{"compound": "Cu3GeS4", "space_group": "#121", "system": "(001) surface plane", "method": "r2SCAN+rVV10", "work function Φ [eV]": 5.65}
{"compound": "CoNiBe2", "space_group": "#225", "system": "(331) surface plane, nonmagnetic calculation", "method": "r²SCAN", "work function Φ [eV]": 4.85}
{"compound": "SrMg2Pd2", "space_group": "#139", "system": "(101) surface plane", "method": "r²SCAN", "work function Φ [eV]": 2.88}
{"compound": "CaIrSi2P", "space_group": "#107", "system": "(100) surface plane", "method": "GGA-PBEsol", "work function Φ [eV]": 4.17}
{"compound": "AlB2-type titanium diboride", "system": "(11-22) surface plane", "method": "r²SCAN", "work function Φ [eV]": 4.33, "experiment": "TiB2 (P6/mmm): work function = 3.95 eV (probably effective work function, thermionic emission)"}
{"compound": "RhPdAl2", "space_group": "Fm-3m", "system": "(331) surface", "method": "r²SCAN", "work function Φ [eV]": 4.68}
{"compound": "HoScZn", "space_group": "#62", "system": "(210) surface plane", "method": "GGA-PBEsol", "work function Φ [eV]": 3.65}
{"compound": "TiMoC2", "space_group": "#141", "system": "(001) surface plane", "method": "GGA-PBEsol", "work function Φ [eV]": 4.09}
{"compound": "Sr6CaBi2F10", "space_group": "#139", "system": "(109) surface plane", "method": "r²SCAN", "work function Φ [eV]": 2.59}
{"compound": "Zr4Ni4GaGe2As", "space_group": "#160", "system": "(11-20) surface plane, nonmagnetic calculation", "method": "r²SCAN", "work function Φ [eV]": 3.90}
{"compound": "RuBeP", "space_group": "#62", "system": "(210) surface plane", "method": "GGA-PBEsol", "work function Φ [eV]": 4.67}
{"compound": "Hf2As3", "space_group": "#129", "system": "(111) surface plane", "method": "r2SCAN+rVV10", "work function Φ [eV]": 4.35}
{"compound": "MoZn2", "space_group": "P63/mmc", "system": "(10-12) surface", "method": "r²SCAN", "work function Φ [eV]": 4.34}
{"compound": "dihafnium nitride", "space_group": "#166", "system": "(10-14) surface plane", "method": "r2SCAN+rVV10", "work function Φ [eV]": 3.62}
{"compound": "Sc6Sb2SeBr6", "space_group": "#162", "system": "(0001) surface plane", "method": "r²SCAN", "work function Φ [eV]": 3.91}
{"compound": "ReMn2B", "space_group": "#63", "system": "(130) surface plane", "method": "r²SCAN", "work function Φ [eV]": 4.83}
{"compound": "Pt2HgSb", "space_group": "#57", "system": "(110) surface plane", "method": "r²SCAN", "work function Φ [eV]": 4.57}
{"compound": "Rh3Bi2", "space_group": "#166", "system": "(0001) surface plane", "method": "r²SCAN", "work function Φ [eV]": 4.34}
{"compound": "manganese monoboride", "space_group": "#141", "system": "(001) surface plane", "method": "r²SCAN", "work function Φ [eV]": 3.67}
{"compound": "TiWRu4ZnSn", "space_group": "#123", "system": "(111) surface plane", "method": "r²SCAN", "work function Φ [eV]": 4.09}
{"compound": "Zr6Ti2Re", "space_group": "#148", "system": "(10-11) surface plane", "method": "r²SCAN", "work function Φ [eV]": 3.39}
{"compound": "molybdenum tetraboride", "space_group": "#166", "system": "(10-17) surface plane", "method": "r2SCAN+rVV10", "work function Φ [eV]": 4.97}
{"compound": "RuBe2Si", "space_group": "#123", "system": "(100) surface plane", "method": "GGA-PBEsol", "work function Φ [eV]": 4.30}
{"compound": "TaWSi4", "space_group": "#129", "system": "(001) surface plane", "method": "r²SCAN", "work function Φ [eV]": 4.28}
{"compound": "LaMnB4", "space_group": "#65", "system": "(201) surface plane", "method": "r²SCAN", "work function Φ [eV]": 3.04}
{"compound": "Ra3SnO", "space_group": "#221", "system": "(211) surface plane", "method": "r2SCAN+rVV10", "work function Φ [eV]": 2.15}
{"compound": "Bi3Pt3O11", "space_group": "#201", "system": "(111) surface plane", "method": "r²SCAN", "work function Φ [eV]": 5.50}
{"compound": "SnBi2Sb2", "space_group": "#164", "system": "(01-15) surface plane", "method": "r²SCAN", "work function Φ [eV]": 4.14}
{"compound": "VW3", "space_group": "#223", "system": "(221) surface plane", "method": "r²SCAN", "work function Φ [eV]": 4.15}
{"compound": "Nb6IrSi", "space_group": "#200", "system": "(210) surface plane", "method": "r²SCAN", "work function Φ [eV]": 4.10}
{"compound": "Pd2B", "space_group": "#58", "system": "(120) surface plane", "method": "r²SCAN", "work function Φ [eV]": 5.01}
{"compound": "Y2CS", "space_group": "C2/m", "system": "(11-2) surface", "method": "r²SCAN", "work function Φ [eV]": 2.68}